With r2SCAN meta-GGA, we obtain for H1 N3 Th2 in P3m1 an electrons per atom (filled shells, Th 6d) of 1.8, a band centre from the valence band top (filled shells, Th 6d) of -2.90 eV, an electrons per atom (filled shells, Th 5f) of 0.6, a band centre from the valence band top (filled shells, Th 5f) of -1.62 eV, an electrons per atom (filled shells, N 2p) of 3.9 and a band centre from the valence band top (filled shells, N 2p) of -2.01 eV. Calculations on Br6 La1 Mg1 Tl1 in P-31c with r2SCAN+rVV10 yield an electrons per atom (filled shells, Br 4p) of 5.5 and a band centre from the valence band top (filled shells, Br 4p) of -1.79 eV. With r2SCAN+rVV10 shifted to the HSE06 gap, we obtain for C<sub>28</sub>H<sub>26</sub>N<sub>4</sub>NiO<sub>10</sub> in P-1 a refractive index at long wavelengths of 1.72, an electronic permittivity of 2.96, a refractive index at 589 nm of 1.76, a birefringence at long wavelengths of 0.238, a birefringence at 589 nm of 0.269 and a Abbe number of 25. With r2SCAN meta-GGA, we obtain for Zr2CN in R-3m an interband ε2 (0.5 eV) of 2.4, an interband ε2 (0.75 eV) of 2.5, an interband ε2 (1 eV) of 2.8, an interband ε2 (1.25 eV) of 1.7, an interband ε2 (1.5 eV) of 2.8 and an interband ε2 (2 eV) of 2.8. With r2SCAN+rVV10 shifted to the HSE06 gap, we obtain for F1 Se1 in P1 a refractive index at 589 nm (at 28° from c) of 2.07, a refractive index at 589 nm (at 23° from b) of 2.30 and a refractive index at 589 nm (nearly perpendicular to the bc plane) of 2.73. With r2SCAN meta-GGA, we obtain for Ga2 Ge1 In2 in P4/mbm a mean Bader charge (In) of 0.22 e, a mean Bader charge (Ga) of -0.03 e and a mean Bader charge (Ge) of -0.37 e. Calculations on Sc2HfPt3Ge3 in Amm2 with r2SCAN meta-GGA yield a wavelength (dip in reflectance) of 410 nm and a reflectance (dip in reflectance) of 41 %. With r2SCAN meta-GGA, we obtain for Cr1 Np1 O1 S2 in C2/m a bulk modulus of 112 GPa. With r2SCAN meta-GGA, we obtain for the 119Sn Mössbauer spectrum of SnGe2O6 in C2/c an isomer shift against CaSnO3 or SnO2 (Sn) of 0.02 mm/s, a quadrupole splitting (Sn) of 0.55 mm/s, a field gradient Vzz (Sn) of -6.34 ×10²¹ V/m² and a field gradient's asymmetry (Sn) of 0.54. Calculations on C<sub>16</sub>H<sub>11</sub>NO in P-1 with r2SCAN+rVV10 yield a formation energy of 0.2 eV/atom. With r2SCAN+U, we obtain for Bi2 Mg1 Mn1 O6 in R3 a gap slope with pressure of 27.1 meV/GPa, a calculated gap slope with log volume of -3.00 eV, a calculated least direct gap slope with log volume of -2.61 eV, a log moment slope with log volume of 0.37 and a hydrostatic bulk modulus of 111 GPa. Calculations on In6 Mg1 O12 W1 in P-1 with r2SCAN+U yield a sizes of spin moments (with spin-orbit coupling, W) of 0.92 μB. Calculations on Cr1 Ni7 in Fm-3m with r2SCAN meta-GGA yield a nearest neighbours (Cr–Ni) of 2.48 Å and a nearest neighbours (Ni–Ni) of 2.48 Å. Calculations on Ca2 Cu1 in C2/m with r2SCAN meta-GGA yield a states at the Fermi level of 0.75 per eV per atom. Calculations on Cl6 Ga1 Li2 Sc1 in R3 with r2SCAN meta-GGA yield an energy above hull of 68 meV/atom, a cohesive energy of 3.71 eV/atom and a density of 2.47 g/cm³. Calculations on Cs2ThO3 in C2/m with r2SCAN meta-GGA yield an electrons per atom (filled shells, Cs 5p) of 5.9, a band centre from the valence band top (filled shells, Cs 5p) of -7.77 eV, an electrons per atom (filled shells, Th 6d) of 1.5, a band centre from the valence band top (filled shells, Th 6d) of -1.82 eV, an electrons per atom (filled shells, Th 5f) of 0.7 and a band centre from the valence band top (filled shells, Th 5f) of -0.83 eV. With r2SCAN meta-GGA, we obtain for Ni1 Rh2 Sr2 in Cmce a states at the Fermi level per eV per atom of its element (Sr 4d) of 0.13, a states at the Fermi level per eV per atom of its element (Ni 3d) of 0.61 and a states at the Fermi level per eV per atom of its element (Rh 4d) of 0.67. With HSE06 hybrid DFT, we obtain for Cl4 Na1 Ni1 in P-1 a calculated least direct gap of 1.21 eV. With r2SCAN meta-GGA, we obtain for Cd2(SO4)(OH)2 in P21/c a mean Bader charge (Cd) of 1.41 e, a mean Bader charge (H) of 0.61 e, a mean Bader charge (S) of 4.07 e and a mean Bader charge (O) of -1.35 e. Calculations on As2 Mn2 Yb1 in P-3m1 with r2SCAN meta-GGA yield a states at the Fermi level per eV per atom of its element (Yb 5d) of 0.14, a states at the Fermi level per eV per atom of its element (Yb 4f) of 0.28, a states at the Fermi level per eV per atom of its element (Mn 3d) of 0.14, a states at the Fermi level per eV per atom of its element (As 4s) of 0.001 and a states at the Fermi level per eV per atom of its element (As 4p) of 0.030. With r2SCAN meta-GGA, we obtain for Ga1 Pt1 in P2<sub>1</sub>3 a colour CIELAB (L*) of 77, a colour CIELAB (a*) of -7, a colour CIELAB (b*) of 0.00 and a colour CIELAB (C*) of 7. Calculations on Lu3 Ni6 Si2 in Im-3m with r2SCAN meta-GGA yield a permittivity at 633 nm (ε1) of -13 and a permittivity at 633 nm (ε2) of 31. Calculations on Rh4 Sb3 Sr2 Y1 in P-4m2 with r2SCAN meta-GGA yield a resistivity times mean free path along worst axis of 29.8 ×10⁻¹⁶ Ω m². Calculations on C3 Ca4 S1 in P1 with r2SCAN meta-GGA yield a states at the Fermi level of 0.036 per eV per atom. Calculations on TlPbCrCl6 in P312 with r2SCAN+U+rVV10 yield a mean electron effective mass of 3.90 m_e. Calculations on Fe1 Mo1 O6 Sb1 in P4<sub>2</sub>nm with r2SCAN+U yield a bulk over shear modulus of 2.14, a longitudinal sound speed of 7.39 km/s, a transverse sound speed of 3.96 km/s, a mean sound speed of 4.43 km/s, a Debye temperature of 587 K and a minimum lattice thermal conductivity of 1.7 W/(m K). With r2SCAN+rVV10, we obtain for Sc1 Te2 Tl1 in P6<sub>3</sub>/mmc a mean Bader basin volume (Tl) of 31.3 Å³, a mean Bader basin volume (Sc) of 12.0 Å³ and a mean Bader basin volume (Te) of 40.5 Å³. Calculations on Ni3SnSe4 in C2 with r2SCAN meta-GGA yield a plasma frequency of 0.72 eV, a rms Fermi velocity of 1.28 ×10⁵ m/s, a resistivity times mean free path of 131 ×10⁻¹⁶ Ω m², a lowest plasma frequency of 0.66 eV, a highest plasma frequency of 0.79 eV and a resistivity times mean free path along best axis of 113 ×10⁻¹⁶ Ω m². Calculations on Al6 La1 in P4/nbm with r2SCAN meta-GGA yield a volume of 21 Å³/atom. Calculations on As3 Cu2 Ge2 P1 in C2 with HSE06 hybrid DFT yield a calculated band gap of 0.0 eV. Calculations on the 237Np Mössbauer effect in K2 Np1 Se4 Sr1 in P2/m with r2SCAN+rVV10 yield an isomer shift against NpAl2 (Np) of 1 mm/s. With r2SCAN shifted to the HSE06 gap, we obtain for Ca3 O12 Pb1 Ti4 in Pm an onset of direct absorption at 1 per μm of 3.43 eV, a calculated onset above band gap of 0.41 eV, an onset of direct absorption at 10 per μm of 4.19 eV, a direct absorption at 589 nm of 0.00 per μm and an efficiency of an ideal solar cell 0.5 μm thick by direct absorption of 1.5 %.